Computed values

We ran r2SCAN+rVV10 on the reaction C2H5S* → C2H4 + SH* at a full inhibitor layer of diethyl disulfide (bound by Et2S2 → 2 C2H5S*; 2.7 per nm²) on bare (110) face of tungsten (1.48 nm² surface unit cell) (remark: this method missed its lab check on layers' densities and losses) and found that its activation barrier is 1.42 eV and its largest barrier from a minimum on the path itself is 2.26 eV.

When the reaction OH* + Hhfac → hfac* + H2O (Hhfac = hexafluoroacetylacetone (enol)) on amorphous HfO2 surface bearing 6.7 OH groups per nm² (1.19 nm² supercell, gas pressure 10 Pa) is calculated with transition-state theory on ωB97M-V//r2SCAN+rVV10 (remark: not checked against measurements; one patch of a glass that a learned potential made; other bonds change too), the log10 of the rate constant of desorption of the gaseous product in s⁻¹ (250 °C) is 0.0.

When (tert-butylimido)tris(dimethylamido)tantalum adsorbed on a full inhibitor layer of (dimethylamino)trimethylsilane (bound by SiMe3(NMe2) + H* → SiC3H9* + C2H7N; 2.8 per nm²) on amorphous SiO2 surface bearing 4.1 OH groups per nm² (1.45 nm² supercell, gas pressure 10 Pa) is calculated with transition-state theory on rev-vdW-DF2//r2SCAN+rVV10 (remark: not checked against measurements; one patch of a glass that a learned potential made; the slab has a lower form; with estimated vibrations), the log10 of the equilibrium fractional coverage by the intact molecule, ignoring reactions (250 °C) is -11.1.

We ran optB88-vdW//r2SCAN+rVV10 on the reaction Mo(PhEt)2 → Mo(PhEt)* + PhEt (Mo(PhEt)2 = bis(ethylbenzene)molybdenum) on H/O/TiN(111) with a full O layer on the next-layer N sites and an H:O ratio of 1:3, H sitting on O (1.62 nm² surface unit cell) (remark: not checked against measurements) and found that its reaction energy (from the separated reactants to the separated products) is -0.05 eV.

We ran transition-state theory on optB88-vdW//r2SCAN+rVV10 on tris(acetylacetonato)ruthenium adsorbed on a full inhibitor layer of (dimethylamino)trimethylsilane (bound by SiMe3(NMe2) → SiC5H14N* + ½ H2; 1.9 per nm²), less one molecule per cell, on bare Ru(0001) (1.57 nm² cell) (remark: not checked against measurements; with estimated vibrations) and found that its Arrhenius activation energy of molecular desorption (250 °C) is 1.30 eV, its log10 of the rate constant of molecular desorption in s⁻¹ (150 °C) is 8.6 and its log10 of the rate constant of molecular desorption in s⁻¹ (250 °C) is 11.6.